| crystal | system | theory | remark | ⁶⁷Zn quadrupole coupling C_Q (eQV_zz/h) [MHz] |
|---|---|---|---|---|
| amorphous InGaZnO4 | Zn atom (bonded to 4 O; to 5 O without the defect; 3.50 Å from the defect) at an O vacancy holding one H (charge -1; as H on metal; the missing O was bonded to 1 In, 2 Ga and 1 Zn; nearest metals Zn at 1.8 Å, Ga at 2.2 Å, Ga at 2.4 Å, In at 2.5 Å and Ga at 2.9 Å) | LAK on r2SCAN geometries | such values missed their lab check; a learned potential made the glass; it may ionize in a larger cell; metals trap two of the electrons, and in HSE06 such forms are almost never as stable as charge +1; includes a lasting rearrangement of the glass | 23.4 |